DFT results

CsTlSnCl₆ (No. 216) by DFT (r2SCAN) -> energy of mixing from Tl2SnCl6 and Cs2SnCl6 in the Fm-3m structure 5.740 meV/atom